Task: estimate the HSEsol result for an isolated sheet of edgarbaileyite (Hg6Si2O7) (2-layer).
Answer: ionization potential 6.55 eV

Task: estimate the GGA-PBEsol result for the (0001) surface of HfNi3 (P63/mmc) (8.6 Å film) (remark: doubtful: it includes the strain energy of another functional's geometry).
Answer: surface energy 2.34 J/m2